First-principles data

harmonic transition-state theory on optB88-vdW//rev-vdW-DF2 predicts that the reaction CH3OH* → CH2OH* + H* on Rh(111) precovered with 11.9 F per nm² (1.01 nm² cell) (remark: the same calculation in rev-vdW-DF2 missed its lab check on clean surfaces' barriers; the barrier may be too high, as the path starts above the reactants' lowest state; only an estimate, as no saddle converged) has a log10 of the forward rate coefficient in s⁻¹ at 200 °C of -4.0, a log10 of the forward rate coefficient in s⁻¹ at 300 °C of -1.2 and a log10 of the forward rate coefficient in s⁻¹ at 400 °C of 0.8.
harmonic transition-state theory on optB88-vdW//rev-vdW-DF2 predicts that the reaction Al(CH3CH(CH2)CH3)(Me-amd)* → Al(Me-amd)* + CH3CH(CH2)CH3* on Al-terminated NiAl(100) (Me-amd: N,N'-dimethylacetamidinate) (remark: the same calculation in rev-vdW-DF2 missed its lab check on barriers) has a log10 of the forward rate coefficient in s⁻¹ at 200 °C of -4.2, a log10 of the forward rate coefficient in s⁻¹ at 300 °C of -1.2, a log10 of the forward rate coefficient in s⁻¹ at 400 °C of 1.0 and a log10 of the reverse reaction rate per site in s⁻¹ at unit coverages and 300 °C of -1.7.
harmonic transition-state theory on optB88-vdW//rev-vdW-DF2 gives the reaction Ru(acac)2(CO)2* → Ru(acac)(CO)2* + acac* on Ru(0001) precovered with 3.8 NH per nm² (1.59 nm² cell, acac: acetylacetonate) (remark: the same calculation in rev-vdW-DF2 missed its lab check on clean surfaces' barriers; DFT didn't follow the whole path; may be too fast, as any rise to the separated fragments isn't counted) a log10 of the forward rate coefficient in s⁻¹ at 200 °C of 5.7, a log10 of the forward rate coefficient in s⁻¹ at 300 °C of 7.1 and a log10 of the forward rate coefficient in s⁻¹ at 400 °C of 8.0.
harmonic transition-state theory on optB88-vdW//rev-vdW-DF2 gives the reaction Al(CH3)F2* → AlF2* + CH3* on Mo(110) (remark: the same calculation in rev-vdW-DF2 missed its lab check on barriers; no saddle, as the path falls straight to the products) a log10 of the forward rate coefficient in s⁻¹ at 200 °C of 8.8, a log10 of the forward rate coefficient in s⁻¹ at 300 °C of 9.3, a log10 of the forward rate coefficient in s⁻¹ at 400 °C of 9.6 and a log10 of the reverse reaction rate per site in s⁻¹ at unit coverages and 300 °C of 7.8.
harmonic transition-state theory on optB88-vdW//rev-vdW-DF2 predicts that the reaction CF3C(O)CC(CF3)O* → CC(CF3)O* + CF3CO* on Ir(100) (remark: the same calculation in rev-vdW-DF2 missed its lab check on barriers) has a log10 of the forward rate coefficient in s⁻¹ at 200 °C of 3.3, a log10 of the forward rate coefficient in s⁻¹ at 300 °C of 5.0, a log10 of the forward rate coefficient in s⁻¹ at 400 °C of 6.2 and a log10 of the reverse reaction rate per site in s⁻¹ at unit coverages and 300 °C of 2.5.
harmonic transition-state theory on r²SCAN+rVV10//rev-vdW-DF2 gives the step in which adsorbed NH$_{3}$ and adsorbed Cl react to give adsorbed NH$_{2}$ and adsorbed HCl on Al/Ru-terminated RuAl(110) (remark: the same calculation in rev-vdW-DF2 missed its lab check on barriers; the slab's lower magnetic state isn't used) a lg(k$_{f}$/s⁻¹) at 200 °C, site-normalised, unit coverages of -4.5, a lg(k$_{f}$/s⁻¹) at 300 °C, site-normalised, unit coverages of -1.5, a lg(k$_{f}$/s⁻¹) at 400 °C, site-normalised, unit coverages of 0.6 and a log10 of the reverse reaction rate per site in s⁻¹ at unit coverages and 300 °C of 10.6.
harmonic transition-state theory on rev-vdW-DF2 gives the reaction Ni(CH2CHCH2)(Cp)* → Ni(CH2CHCH2)* + (Cp)* on Ni/Si-terminated NiSi(111) precovered with 1.9 (Cp) per nm² (slab cell with a surface area of 1.54 nm²) (remark: this method missed its lab check on clean surfaces' barriers; a lower path may have been missed; may be too fast, as any rise to the separated fragments isn't counted) a log10 of the forward rate coefficient in s⁻¹ at 200 °C of 6.2, a log10 of the forward rate coefficient in s⁻¹ at 300 °C of 7.6, a log10 of the forward rate coefficient in s⁻¹ at 400 °C of 8.7 and a log10 of the reactive sticking probability at 300 °C, assuming no blocking by the layer of 0.0.